1. Pd₂ZrGa [Fm-3m]: DFT-HSE06 V/N 16 Å^3/atom